r²SCAN+rVV10//rev-vdW-DF2 gives Ti(N(CH3)2)Cp adsorbed on Al-terminated γ-TiAl(110) (remark: the same calculation in rev-vdW-DF2 missed its lab check; the energy of spin polarization is rev-vdW-DF2's; the slab's lower magnetic state isn't used) a ΔE_f [Ti(s), CH4(g), NH3(g), H2(g) reference] of 5.30 eV.
HSE06 gives polar orthorhombic (Pca21) Hf0.5Zr0.5O2 with Ti on 6.25% of the cation sites (stress-free, one quasi-random Hf15Zr15Ti2O64 cell) (remark: not checked against measurements) a computed band gap (counting any defect levels) of 4.78 eV.
rev-vdW-DF2 predicts that H loss from SiHCl3* to give SiCl3* and H* on the Si-terminated (112) facet of tetragonal-phase MoSi2 already carrying 12.1 O adatoms per nm² (slab area 1.24 × 10⁻¹⁴ cm² per cell) (remark: this method missed its lab check on clean surfaces' barriers; the layer has a lower arrangement that the search missed; the surface itself rearranges; may include a further rebuilding of the surface; only an estimate, as no saddle converged; it binds differently on the clean surface) has a transition-state energy relative to that on the clean surface, both referenced to the gas phase of 0.30 eV.
RPBE on rescaled r²SCAN geometries predicts that a freestanding (110) thin film (t = 1.84 nm) of CuAl2 (I4/mcm) (atomic layers: 17, termination: Al on both faces, as-cut spacing to next Al layer: 1.35 Å, adsorbate: ordered H on top face, coverage: 4.9 atoms/nm², temperature: 300 K, transport direction: [001]) (remark: not checked against measurements) has a G_ball/W of 17.5 G₀/nm, an area-specific ballistic conductance G_bal/A of 0.722 ×10¹⁵ S/m², a Sharvin conductance per unit area relative to the bulk value of 0.639, a σ/σ_bulk in the constant relaxation time approximation with τ = τ_bulk of 0.455 and a ballistic conductance relative to the clean film along the same crystal direction of 0.833.
rev-vdW-DF2 gives the reaction Al(Me-amd)(CH3)* → Al(CH3)* + Me-amd* on Ru(10-15) (Me-amd: N,N'-dimethylacetamidinate) (remark: this method puts whole depositions too far uphill) a reaction energy at infinite separation of the adsorbed species of -0.37 eV.
r²SCAN+rVV10//rev-vdW-DF2 predicts that the surface step HCO(ads) → CO(ads) + H(ads) on CsCl-structured RuSi(110) with mixed Ru/Si termination (remark: not checked against measurements) has a reaction energy at infinite separation of the adsorbed species of -1.02 eV.
ωB97X-D3(BJ) gives gaseous Sn(iPr)(NMe2)⁺ (doublet, cation of: (dimethylamido)(isopropyl)tin) a Hirshfeld charge q(Sn) of 0.62 e, a net charge on the isopropyl ligand from Hirshfeld population analysis of 0.32 e, a Hirshfeld charge on the NMe2 ligand of 0.05 e, a Hirshfeld atomic spin population of tin of 0.38, a Hirshfeld spin population on the isopropyl ligand of 0.61 and a Hirshfeld spin density on the NMe2 ligand of 0.01.
ωB97M-V/SMD//B3LYP-D4 with 12 explicit outer waters plus a DLPNO-CCSD(T) correction found without them gives the aqueous equilibrium [CoF3(H2O)3] ⇌ [CoF3(OH)(H2O)2]⁻ + H⁺ (remark: the same calculation in ωB97M-V/SMD missed its lab check; the method's mean absolute error on like measurements is 1.9 log units; a species may have a lower form; a structure keeps a stray imaginary mode) a pK_a at 25 °C of 8.6.
HSE06 on r²SCAN+rVV10 geometries predicts that ZB AlN containing 25% antimony (cation basis) (stress-free, Al36Sb12N48 SQS supercell, one configuration) (remark: not checked against measurements) has a ΔE_v relative to wurtzite (anion alignment) of -0.12 eV and an E_CBM − E_CBM(wurtzite), aligned at the anions of -0.32 eV.
PBE0-D3(BJ) predicts that gaseous Nb(O)Me3 (remark: a structure keeps a stray imaginary mode) has a d(Nb-O), centre to ligand of 1.683 Å, a d(Nb-C), centre to ligand of 2.152 Å, a partial charge on the central Nb from IAO population analysis of 1.52 e and a Q_Bader of the central Nb of 2.31 e.
r²SCAN+rVV10 on rev-vdW-DF2 geometries gives an ordered monolayer of the phosphonic acid C8H19O3P (R-PO(OH)2 → RPO3H* + ½ H2, R = octyl) on pristine (111) facet of Ir (remark: this kind of calculation missed its lab check) a grafting density σ with minimum energy per molecule (σ = 3.93, 4.49 or 5.24) of 3.93 molecules/nm².
PBEsol predicts that Nb_5/TiN(100) (clean surface) (lowest-energy structure found, unreacted with the surface) (remark: the same calculation in r2SCAN+rVV10 missed its lab check; the program warned about an electronic state) has a binding energy per atom relative to free atoms (positive = bound) of 6.11 eV.